Task: estimate the r²SCAN+rVV10 result for the reaction O-Ti(OtBu)3* + H2O → O-Ti(OH)(OtBu)2* + tBuOH (co-reactant's ligand exchange; following O-H* + Ti(OtBu)4 → O-Ti(OtBu)3* + tBuOH; the grafted Ti is bonded to one O of the surface) on α-cristobalite SiO2(101) with 4.9 single silanols per nm² (1.63 nm² cell) (remark: this method missed its lab check on barriers; a higher saddle may lie on the way).
Answer: activation barrier (from the adsorbed state) 0.51 eV, transition-state energy (relative to the separated reactants) -0.26 eV, reverse barrier (from the adsorbed products) 0.18 eV and overall barrier (largest rise from any state to a later one, desorption included) 1.02 eV